Calculated properties

When CsRbRe₂O₈ (R3̄m) is calculated with r2SCAN, the asymmetry parameter of the electric field gradient at Cs is 0.00.
We ran r2SCAN on Sr₂Ga (Cmcm) and found that its asymmetry parameter of the electric field gradient at Ga is 0.57.
When Zr₃NiPt₂Zn₂Al (Amm2) is calculated with r2SCAN, the asymmetry parameter of the electric field gradient at Al is 0.25.
We ran r2SCAN on Ru4Ir5 (I4/mmm) and found that its asymmetry parameter of the electric field gradient at Ru is 0.68.